Simulation summary

At the r2SCAN+rVV10 level, HCOOH on the diamond (100) (2×1) reconstructed surface with each dimer atom capped by one H (coverage 0.99 per nm², intact) shows a shortest nonbonded distance from adsorbate H to surface H of 2.12 Å, a largest change in C-O bond length on adsorption of -0.005 Å, a largest change in O-H bond length on adsorption of 0.004 Å and a largest change in C-H bond length on adsorption of 0.001 Å. According to transition-state theory on ωB97M-V//r2SCAN+rVV10, the reaction O-H* + Mo(MeCp)(CO)2(NO) → O-Mo(CO)2(NO)* + MeCpH (Mo(MeCp)(CO)2(NO) = dicarbonyl(methylcyclopentadienyl)(nitrosyl)molybdenum) on hydroxylated ZrO2(-111) in the monoclinic phase, with 4.5 bridging OH/nm² (1.33 nm² cell, gas at 10 Pa) (remark: r2SCAN+rVV10 missed its lab check on sticking probabilities; with estimated vibrations) has a log10 of the net rate per site in s⁻¹, ignoring competing reactions (150 °C) of -6.3, a log10 of the net rate per site in s⁻¹, ignoring competing reactions (250 °C) of -5.5, a log10 of the net rate per site in s⁻¹, ignoring competing reactions (350 °C) of -4.9 and a log10 of the net rate per site in s⁻¹, ignoring competing reactions (450 °C) of -4.4. At the rev-vdW-DF2 on r2SCAN+rVV10 geometries level, lone Sb atom on a substrate-free pristine 1H-WSe2 single layer (remark: not checked against measurements; assumes that the spin changes freely) shows a barrier to pass through the sheet from where it lands of 5.13 eV. At the hybrid DFT (HSE06) level, O on P's site in zinc-blende AlP in F-43m (charge +1, O relaxed off the site) shows an on-site force constant of O (softest direction) of 5.9 eV/Å², an on-site force constant of O (intermediate direction) of 11.3 eV/Å² and an on-site force constant of O (stiffest direction) of 11.3 eV/Å². At the LAK on r2SCAN geometries level, a Zn atom (bonded to 5 O; 2.48 Å from the defect) at interstitial H (charge +1; as a hydroxyl; nearest metals Zn at 2.5 Å, Zn at 2.5 Å, In at 2.6 Å, Zn at 2.7 Å and In at 2.7 Å) in amorphous 1:1:4 indium-gallium-zinc oxide (remark: such values missed their lab check; a learned potential made the glass; includes a lasting rearrangement of the glass) shows a quadrupole coupling C_Q of ⁶⁷Zn of -7.0 MHz. According to RPBE on rescaled rev-vdW-DF2 geometries, Al_Si defect 0.5 Å beneath the Si/Ti-terminated (131) surface of C54 TiSi2 (axes a < b < c) (remark: the same calculation in rev-vdW-DF2 missed its lab check on pure metals) has a substitution energy (Al taken from solid Al, Si returned to solid Si) of 0.08 eV and a segregation energy (from the like site 4.6 Å deep, negative if this site is favored) of -0.31 eV. According to RPBE//rev-vdW-DF2, AlH adsorbed on Al/Ni-terminated NiAl(110) (remark: the same calculation in rev-vdW-DF2 missed its lab check) has a formation energy (against Al(s) and H2(g)) of -0.28 eV. At the transition-state theory on r2SCAN+rVV10 level, one NH3 molecule in hydrogenated amorphous silicon, with 10% H (modelled as H12Si108) (remark: not checked against measurements; a learned potential made the glass; for the intact gas, which may also react with the glass; uncertain by an order of magnitude or more; a real film may be far more permeable; in some cells the gas only turns or shifts at the saddle, or the barrier is only a lower bound for its path, or a lower path may be missing, or the top is approximate, as no saddle converged, or what the saddle joins is unconfirmed, or another electronic state may be lower) shows a log10 of the permeability in mol/(m s Pa) (dilute gas, 200 °C, median over 5 cells) of -44.5 and a log10 of the permeability in mol/(m s Pa) (dilute gas, 400 °C, median over 5 cells) of -35.9. At the DFT (r2SCAN) level, Ca-Hf co-doped h-BN-like GaN (8.33% Ca, 8.33% Hf of cation sites), constrained to be planar (stress-free, one quasi-random Ga40Ca4Hf4N48 cell) (remark: not checked against measurements) shows a lattice constant a of 3.402 Å and a lattice constant c of 4.702 Å. At the r2SCAN-D4//ωB97X-D3(BJ) level, the gas-phase dissociative ionization e⁻ + AlMe2(OH2) → AlMe2 + H2O⁺ + 2 e⁻ (remark: not checked against measurements) shows a thermochemical threshold energy at 0 K of 12.92 eV. According to scalar-relativistic MP2, a pair of neutral Cr and Fe atoms in vacuum (lowest electronic state found, head-on collision, by centre-of-mass energy) (remark: not checked against measurements; less sure, as one determinant describes the pair poorly; far from CCSD(T), as second order isn't enough) has a distance of closest approach (at 3 eV) of 1.243 Å, a distance of closest approach (at 10 eV) of 1.172 Å and a distance of closest approach (at 30 eV) of 1.063 Å. According to ωB97M-V//ωB97X-D3(BJ), gaseous GaMeCl (name: chloro(methyl)gallium) has a change in the cation's energy on relaxing from the neutral's geometry of -1.18 eV and a change in the anion's energy on relaxing from the neutral's geometry of -0.48 eV. According to HSE06 ΔSCF on r2SCAN+rVV10 geometries, a surface Hf atom (bonded to 6 O, and to Cl of the adsorbate; 1.8 Å below the adsorbate-free surface's top heavy atom) beside intact adsorbed AlMe2Cl on OH-terminated m-HfO2(-111) (terminal OH: 2.3 nm⁻², bridging OH: 2.3 nm⁻²) (coverage 0.76 per nm²) (remark: its lab check passed, but had no case like this; less sure for a transition metal in a compound) has a core-level Hf 4f7/2 binding-energy shift (relative to the substrate's own line) of 0.14 eV. According to transition-state theory on HSE06-D3(BJ)//r2SCAN+rVV10, the reaction O-H* + SiMe2(NMe2)2 → O-SiMe2(NMe2)* + HNMe2 (SiMe2(NMe2)2 = bis(dimethylamino)dimethylsilane) on amorphous Ta2O5 film surface with an areal OH density of 4.7/nm² (1.27 nm² cell, gas at 10 Pa) (remark: not checked against measurements; one patch of a glass that a learned potential made; the slab has a lower form; with estimated vibrations) has a Arrhenius activation energy of desorption of the gaseous product (250 °C) of 0.65 eV and a log10 of the rate constant of desorption of the gaseous product in s⁻¹ (250 °C) of 8.9. At the PBE0-D3(BJ)//ωB97X-D3(BJ) level, the gas-phase dissociative ionization e⁻ + RuCpCl → RuCp⁺ + Cl + 2 e⁻ (remark: not checked against measurements) shows a thermochemical threshold energy at 0 K of 10.62 eV. At the LDA on rescaled PBEsol geometries level, the open ledge with line direction [11-2] on the (111)-oriented surface of Al in Fm-3m, cubic (unreconstructed, one layer high, from the vicinal (354) surface with terraces 11.4 Å wide) (remark: the same calculation in r2SCAN+rVV10 missed its lab check) shows a step formation energy per period of 476 meV and a step formation energy per length of 97.4 meV/Å.